With MACE-MPA-0 (machine-learned potential), we obtain for HfY2SiO7 [Cm, no. 8] a lowest ω_opt(Γ) (< 0 if imaginary) of 89.55 cm⁻¹. Calculations on CoIrRuW [Pmmm, no. 47] with r²SCAN yield a crystallographic density D_x of 16.59 g/cm3, a nearest-neighbor distance averaged over all atoms of 2.643 Å, a unit-cell edge length a of 3.715 Å, a cell length b of 3.761 Å, a length of lattice vector c of 3.840 Å and a mean distance between the tungsten site and the 12 closest atoms of 2.667 Å. With PBEsol, we obtain for PbLi4N2 [I41/amd, no. 141] a formation energy per atom of -0.2 eV/atom. Calculations on WGeSi [I4mm, no. 107] with PBE yield a DOS near E_F (about ±0.2 eV) of 0.178 states/eV per atom, an average v_F of 4.717 10⁵ m/s, a Hill-averaged shear modulus G_H of 155.0 GPa, a Young's modulus E in the Hill approximation of 367.0 GPa, a C11 of 357.7 GPa and a C12 of 122.3 GPa. With PBEsol, we obtain for zinc-blende gallium bismuthide (+1% uniaxial strain along [110], other dimensions held) a nearest-neighbor distance averaged over all atoms of 2.746 Å, a minimum distance from Bi to its nearest neighbors of 2.746 Å and a maximum first-shell bond length around bismuth of 2.751 Å. With PBE, we obtain for GaTlZnO4 [R3m, no. 160] (+2% uniaxial strain along [11-20]) a mean transverse strain ε_trans of -0.710 %. With HSE06@PBE, we obtain for ZrAl2PbO6 [P4/mmm, no. 123] a calculated band gap E_g of 3.2 eV. With r²SCAN, we obtain for Ti3C2Cr [P63/mmc, no. 194] a net magnetization of 0.3 μ_B/atom.